Simulation summary

Calculations on ZrVB4 [P6/mmm] with r²SCAN yield a volume-normalized absorption cross section of a small nanosphere in water (400–700 nm) of 17 μm²/μm³ and a volume-normalized absorption cross section of a small nanosphere in water (700–1350 nm) of 4.9 μm²/μm³.

With r²SCAN, we obtain for Mg4PdZn3 [P4/mmm] a volume-normalized absorption cross section of a small nanosphere in water (400–700 nm) of 11 μm²/μm³ and a volume-normalized absorption cross section of a small nanosphere in water (700–1350 nm) of 1.5 μm²/μm³.

With r²SCAN, we obtain for Ga2InIr2 [I4/mmm] a volume-normalized absorption cross section of a small nanosphere in water (400–700 nm) of 14 μm²/μm³ and a volume-normalized absorption cross section of a small nanosphere in water (700–1350 nm) of 3.9 μm²/μm³.

Calculations on Al3Au3Ca [P21/m] with r²SCAN yield a volume-normalized absorption cross section of a small nanosphere in water (400–700 nm) of 20 μm²/μm³ and a volume-normalized absorption cross section of a small nanosphere in water (700–1350 nm) of 3.8 μm²/μm³.

Calculations on Pd2HfMg2 [Cmmm] with r²SCAN yield a volume-normalized absorption cross section of a small nanosphere in water (400–700 nm) of 27 μm²/μm³ and a volume-normalized absorption cross section of a small nanosphere in water (700–1350 nm) of 5.1 μm²/μm³.

Calculations on NiRhSn [P4/nmm] with r²SCAN yield a volume-normalized absorption cross section of a small nanosphere in water (400–700 nm) of 18 μm²/μm³ and a volume-normalized absorption cross section of a small nanosphere in water (700–1350 nm) of 6.1 μm²/μm³.

With r²SCAN, we obtain for AlIr4Ca2Si3 [P-4m2] a volume-normalized absorption cross section of a small nanosphere in water (400–700 nm) of 18 μm²/μm³ and a volume-normalized absorption cross section of a small nanosphere in water (700–1350 nm) of 5.8 μm²/μm³.

Calculations on Al6Ni5Mg [Cmmm] with r²SCAN yield a volume-normalized absorption cross section of a small nanosphere in water (400–700 nm) of 16 μm²/μm³ and a volume-normalized absorption cross section of a small nanosphere in water (700–1350 nm) of 8.5 μm²/μm³.

With r²SCAN, we obtain for Pt3NiSc4 [Pmmm] a volume-normalized absorption cross section of a small nanosphere in water (400–700 nm) of 29 μm²/μm³ and a volume-normalized absorption cross section of a small nanosphere in water (700–1350 nm) of 6.5 μm²/μm³.

Calculations on Mg2RhIn5 [Cmcm] with r²SCAN yield a volume-normalized absorption cross section of a small nanosphere in water (400–700 nm) of 9.7 μm²/μm³ and a volume-normalized absorption cross section of a small nanosphere in water (700–1350 nm) of 2.4 μm²/μm³.

With r²SCAN, we obtain for Mg2Y2Ge3 [C2/m] a volume-normalized absorption cross section of a small nanosphere in water (400–700 nm) of 15 μm²/μm³ and a volume-normalized absorption cross section of a small nanosphere in water (700–1350 nm) of 6.2 μm²/μm³.

With r²SCAN, we obtain for Rh4Ir5Pt [C2/m] a volume-normalized absorption cross section of a small nanosphere in water (400–700 nm) of 6.8 μm²/μm³ and a volume-normalized absorption cross section of a small nanosphere in water (700–1350 nm) of 1.6 μm²/μm³.

Calculations on Mn3V2Nb [P4/mmm] with r²SCAN yield a volume-normalized absorption cross section of a small nanosphere in water (400–700 nm) of 11 μm²/μm³ and a volume-normalized absorption cross section of a small nanosphere in water (700–1350 nm) of 3.3 μm²/μm³.

With r²SCAN, we obtain for Zn2Pd8Mg [C2/m] a volume-normalized absorption cross section of a small nanosphere in water (400–700 nm) of 18 μm²/μm³ and a volume-normalized absorption cross section of a small nanosphere in water (700–1350 nm) of 4.3 μm²/μm³.

Calculations on AgIn2Se4 [P-42m] with r2SCAN+rVV10 yield a volume-normalized absorption cross section of a small nanosphere in water (400–700 nm) of 3.9 μm²/μm³ and a volume-normalized absorption cross section of a small nanosphere in water (700–1350 nm) of 14 μm²/μm³.

Calculations on Al7Cu2YLa2 [R-3m] with r²SCAN yield a volume-normalized absorption cross section of a small nanosphere in water (400–700 nm) of 11 μm²/μm³ and a volume-normalized absorption cross section of a small nanosphere in water (700–1350 nm) of 3.6 μm²/μm³.

With r²SCAN, we obtain for Cu3PtSr2As4 [P-4m2] a volume-normalized absorption cross section of a small nanosphere in water (400–700 nm) of 22 μm²/μm³ and a volume-normalized absorption cross section of a small nanosphere in water (700–1350 nm) of 8.6 μm²/μm³.

Calculations on SrPd2AsP [I4mm] with r²SCAN yield a volume-normalized absorption cross section of a small nanosphere in water (400–700 nm) of 20 μm²/μm³ and a volume-normalized absorption cross section of a small nanosphere in water (700–1350 nm) of 10 μm²/μm³.

With r2SCAN+rVV10, we obtain for BiCaBa [I4/mmm] a volume-normalized absorption cross section of a small nanosphere in water (400–700 nm) of 10 μm²/μm³ and a volume-normalized absorption cross section of a small nanosphere in water (700–1350 nm) of 3.3 μm²/μm³.

Calculations on Zn4Ni2Sc [I4/mmm] with r²SCAN yield a volume-normalized absorption cross section of a small nanosphere in water (400–700 nm) of 16 μm²/μm³ and a volume-normalized absorption cross section of a small nanosphere in water (700–1350 nm) of 5.5 μm²/μm³.

With r²SCAN, we obtain for Sc5In2 [R-3m] a volume-normalized absorption cross section of a small nanosphere in water (400–700 nm) of 18 μm²/μm³ and a volume-normalized absorption cross section of a small nanosphere in water (700–1350 nm) of 5.8 μm²/μm³.

With r²SCAN, we obtain for Ga3FeSr2 [P63/mmc] a volume-normalized absorption cross section of a small nanosphere in water (400–700 nm) of 21 μm²/μm³ and a volume-normalized absorption cross section of a small nanosphere in water (700–1350 nm) of 4.3 μm²/μm³.

With r²SCAN, we obtain for Al5Ca3 [P63/mmc] a volume-normalized absorption cross section of a small nanosphere in water (400–700 nm) of 16 μm²/μm³ and a volume-normalized absorption cross section of a small nanosphere in water (700–1350 nm) of 5.4 μm²/μm³.

With r²SCAN, we obtain for InPt2Sc2 [P4/mbm] a volume-normalized absorption cross section of a small nanosphere in water (400–700 nm) of 19 μm²/μm³ and a volume-normalized absorption cross section of a small nanosphere in water (700–1350 nm) of 4.6 μm²/μm³.